DFT results

Compound	Space group	Case	Functional	Remark	Result
LuIr3B2	P6/mmm	-	DFT (r2SCAN)	not checked against measurements; the lattice has imaginary phonons at 295 K in one or more functionals	share of the Fermi surface area (open sheets) 25 %; share of the Fermi surface area (closed electron pockets) 24 %; share of the Fermi surface area (closed hole pockets) 50 %
lone copper adatom on suspended monolayer graphene with a subnanometre one-ring pore (six C atoms removed) whose 6 edge atoms are each capped by one fluorine atom	-	at the saddle point for penetration through the sheet	r²SCAN+rVV10	-	deformation energy of the sheet 2.38 eV